Computed values

We ran r2SCAN meta-GGA on Pt₂Ti (Immm) and found that its modulus of rigidity is 81.2 GPa, its Young's modulus is 218 GPa, its ν is 0.34, its ρ is 15.9 g/cm³, its bulk modulus is 231 GPa and its elastic anisotropy (universal index) is 1.2.
We ran r2SCAN meta-GGA on InPt₄Rh (C2/m) and found that its modulus of rigidity is 68.8 GPa, its Young's modulus is 188 GPa, its ν is 0.37, its ρ is 17.6 g/cm³, its bulk modulus is 234 GPa and its elastic anisotropy (universal index) is 0.46.
We ran r2SCAN+rVV10 on GeMnNO (P4/nmm) and found that its modulus of rigidity is 30.1 GPa, its Young's modulus is 76.5 GPa, its ν is 0.27, its ρ is 4.80 g/cm³, its bulk modulus is 32.7 GPa and its elastic anisotropy (universal index) is 11.
When Cd2Os(CN)6 (P-31m) is calculated with r2SCAN meta-GGA, the modulus of rigidity is 21.8 GPa, the Young's modulus is 58.7 GPa, the ν is 0.35, the ρ is 4.09 g/cm³, the bulk modulus is 64.6 GPa and the elastic anisotropy (universal index) is 1.1.
When C₃Mn₂O₉ (P1̄) is calculated with r2SCAN+U, the modulus of rigidity is 14.1 GPa, the Young's modulus is 37.2 GPa, the ν is 0.32, the ρ is 2.47 g/cm³, the bulk modulus is 29.2 GPa and the elastic anisotropy (universal index) is 5.2.
When InMg₂N₄Ta (I4̄2m) is calculated with r2SCAN meta-GGA, the modulus of rigidity is 62.9 GPa, the Young's modulus is 164 GPa, the ν is 0.30, the ρ is 6.06 g/cm³, the bulk modulus is 140 GPa and the elastic anisotropy (universal index) is 0.92.
When Y2PtAuAl4 (Amm2) is calculated with r2SCAN meta-GGA, the modulus of rigidity is 65.9 GPa, the Young's modulus is 164 GPa, the ν is 0.24, the ρ is 7.37 g/cm³, the bulk modulus is 103 GPa and the elastic anisotropy (universal index) is 0.52.
When Ga₅Ir₂ (C2/c) is calculated with r2SCAN meta-GGA, the modulus of rigidity is 69.4 GPa, the Young's modulus is 175 GPa, the ν is 0.26, the ρ is 10.7 g/cm³, the bulk modulus is 119 GPa and the elastic anisotropy (universal index) is 0.41.